Computed values

A surface Ge atom (bonded to F and 5 O; 1.7 Å below the surface's top heavy atom; one of 6 alike) of fluorinated rutile GeO₂(110) surface (5.6 terminal F/nm², 5.6 bridging F/nm²) was studied in r2SCAN+rVV10, where its d(Ge–F) equals 1.72 angstrom, its d_min(Ge–O) equals 1.91 angstrom and its largest bonded Ge–O distance equals 1.97 angstrom.